Computed values

Ge(111):H (1 H per top Ge), etch step (*Ge)GeH2F + HCl(g) → *GeH + GeH2ClF(g) (HCl breaking the last Ge-Ge back bond), 1.25 nm² supercell; transition-state theory on HSE06-D3(BJ)//r²SCAN+rVV10 (remark: r2SCAN+rVV10 missed its lab check on barriers); log10(r/s⁻¹) for barrier crossing per vacant site from the gas at 1 Torr and 25 °C -16.9; log10(r/s⁻¹) for barrier crossing per vacant site from the gas at 1 Torr and 250 °C -8.5; log10(r/s⁻¹) for barrier crossing per vacant site from the gas at 1 Torr and 600 °C -3.9; log10 of the rate constant in s⁻¹ for passage from the adsorbed state through the TS at 25 °C -12.8; log10 of the rate constant in s⁻¹ for passage from the adsorbed state through the TS at 250 °C -2.2; log10 of the rate constant in s⁻¹ for passage from the adsorbed state through the TS at 600 °C 3.4
α-cristobalite SiO2(101) surface with a single-silanol density of 4.9 nm⁻², reaction O-SiHMe2* + O3 → O-SiMe2(OOOH)* (oxidant's insertion; following O-H* + SiH2Me2 → O-SiHMe2* + H2; the grafted Si is bonded to one O of the surface), surface cell area 1.63 nm²; transition-state theory on rev-vdW-DF2//r²SCAN+rVV10 (remark: not checked against measurements; one determinant describes ozone poorly); log10(rate/s⁻¹) per free site from the gas at 1 Torr, 300 °C 4.7; log10(rate/s⁻¹) per free site from the gas at 1 Torr, 400 °C 4.4